When CH3CHI adsorbed on the Ru(0001) surface with 1.9 preadsorbed EtCp ligands per nm² (cell cross-section 1.59 nm^2) is calculated with rev-vdW-DF2 (remark: this method missed its lab check on clean surfaces; the clean surface's cell may differ in width), the change in adsorbate binding energy from the clean surface (positive = weakened, negative = strengthened) is 0.20 eV.